Computed values

Crystal & Case & Method & Remark & Surface energy [J m-2] \\
\hline
(0 1 0)-oriented α-PbO$_{2}$ surface & 14.8 Å film & HSE12s & doubtful: it includes the strain energy of another functional's geometry & 1.02 \\